{"formula": "TiSi", "sg": "Pnma", "case": "Pd substitutional on Ti (PdTi), rich limits set by the pure elements or spontaneous vacancies, ignoring other compounds", "xc": "r²SCAN", "remark": "not checked against measurements", "dissolution energy of Pd from bulk Pd (Ti-rich) [eV]": 2.00, "dissolution energy of Pd from bulk Pd (Si-rich) [eV]": 0.39}
{"formula": "TaN", "sg": "P-6m2", "case": "interstitial Be", "xc": "optB86b-vdW on r2SCAN geometries", "remark": "not checked against measurements", "heat of solution of Be from bulk beryllium [eV]": 3.07}
{"formula": "Ni3Si", "sg": "Pm-3m", "case": "Pt substitutional on Ni (PtNi), rich limits set by the pure elements or spontaneous vacancies, ignoring other compounds", "xc": "optB86b-vdW on r2SCAN geometries", "remark": "not checked against measurements", "dissolution energy of Pt from bulk Pt (Ni-rich) [eV]": 0.20, "dissolution energy of Pt from bulk Pt (Si-rich) [eV]": -0.40}
{"formula": "amorphous phase of TiSi2O6", "case": "one NO molecule, at one cell's lowest site, centred 2.92 Å from the nearest atom of the undisturbed glass, closest contact N to O 2.69 Å", "xc": "rev-vdW-DF2 on r2SCAN+rVV10 geometries", "remark": "not checked against measurements; a learned potential made the glass; the search can miss sites where the gas takes an electron or reacts", "gas insertion energy E_ins (w.r.t. the free gas, negative for binding) [eV]": -0.34}
{"formula": "Ni2Al3", "sg": "P-3m1", "case": "Re substitutional on Ni (ReNi)", "xc": "RPBE on r2SCAN geometries", "remark": "not checked against measurements", "solution energy of Re relative to bulk Re and bulk Ni [eV]": 2.17}
{"formula": "NiSi", "sg": "Pnma", "case": "Ir on Si's site", "xc": "optB86b-vdW on r2SCAN geometries", "remark": "not checked against measurements", "solution energy of Ir relative to bulk Ir and bulk Si [eV]": 2.08}
{"formula": "HfC", "sg": "Fm-3m", "case": "In substitutional on C (InC), rich limits set by the pure elements or spontaneous vacancies, ignoring other compounds", "xc": "RPBE on r2SCAN geometries", "remark": "not checked against measurements", "dissolution energy of In from bulk In (Hf-rich) [eV]": 5.48, "dissolution energy of In from bulk In (C-rich) [eV]": 6.60}
{"formula": "interstitially incorporated Bi in amorphous TaB2", "case": "relaxed from the largest voids, mean over sites", "xc": "r²SCAN", "remark": "not checked against measurements; a learned potential made the glass", "insertion energy relative to bulk Bi [eV]": 5.20}